Calculated properties

r²SCAN with HSE06 band edges run on Si2CN4 (space group Aea2, orthorhombic), Cd substitutional on C (remark: such peaks were too low in GaN) finished: emission peak if radiative (electron capture at charge +2) = 2.84 eV
r2SCAN run on β-Ga2O3 (space group C2/m), Ca on Ga's site next to Ti on Ga's site, charge 0, on the Ga site with 6 O at 1.94 to 2.07 Å, atom: Ti with 6 O at 1.81 to 2.11 Å, part of the defect finished: Bader charge of Ti (ground state) = 2.33 e
r2SCAN run on substitutional Mn on Al sites at the RuAl(110)/TiN(111) interface (N-terminated TiN), 1.64 nm² of interface per solute atom, surface cell ratio 13:21, relative rotation 11.3°, residual TiN strain 1.7% / -1.2% (remark: this method missed its lab check; an idealized interface, with no sites tried inside the TiN; the host has moments that may be an artifact) finished: Rice-Wang change in the work of separation per solute atom (negative if embrittling) (solute on the TiN fracture surface) = 0.64 eV, change in the work of separation per area (solute on the TiN fracture surface) = 0.06 J/m²
r²SCAN+rVV10 run on a single Mg adatom on Hf(0001) (remark: this method missed its lab check on metal adatoms; the slab's magnetism may be an artefact) finished: adsorption energy from the free atom (negative if bound) = -2.235 eV
r2SCAN run on amorphous In-Ga-O with In:Ga = 1:2, O atom (bonded to 2 In and 2 Ga; 3.95 Å from the defect) at an O vacancy (charge 0; the missing O was bonded to 2 In and 2 Ga; nearest metals In at 1.8 Å, Ga at 2.1 Å, Ga at 2.1 Å, In at 2.6 Å and Ga at 3.3 Å) (remark: not checked against measurements; a learned potential made the glass; with the core hole its sign may differ) finished: initial-state O 1s binding-energy shift (relative to its element's mean in the defect-free film) = -0.12 eV, initial-state O 1s binding-energy shift (relative to the same atom without the defect) = 0.06 eV
LAK on r²SCAN geometries run on amorphous Ga-Zn oxide (Ga:Zn = 1:1), O atom (bonded to 2 Ga and 2 Zn at 1.88 to 2.30 Å), defect-free, quenched sample 4 (remark: such values missed their lab check; a learned potential made the glass) finished: quadrupole coupling C_Q of ¹⁷O = -2.74 MHz
DD-PBE0 on HSE06 geometries run on hexagonal La2O3 (space group P-3m1), Al on La's site next to a vacancy of O, charge +1, spin 1/2, on the O site with 6 La at a mean 2.73 Å, about Cs symmetry, nucleus: La with 6 O at 2.34 to 2.77 Å, 3.89 Å from the atom with the most spin, mean of 2 alike (remark: the isotropic part lacks core polarization) finished: isotropic ¹³⁹La hyperfine coupling a = 190 MHz, axial ¹³⁹La hyperfine coupling b (A∥ = a + 2b) = 24.2 MHz
BEEF-vdW on rev-vdW-DF2 geometries run on α-Al2O3 (surface orientation (0001), no adsorbates), ordered monolayer of the carboxylic acid C12H24O2 (R-COOH → RCOO* + H*, R = undecyl, H* on a surface anion) (remark: not checked against measurements; a small difference, which magnifies errors) finished: reaction energy per added molecule (on going from 2.56 to 3.41 per nm², negative if favourable) = -2.8 eV